DFT results

Pb₂Ge₃Se₅ in R3̄m, #166 by AK13 (remark: doubtful) -> electron effective mass 0.18 electron masses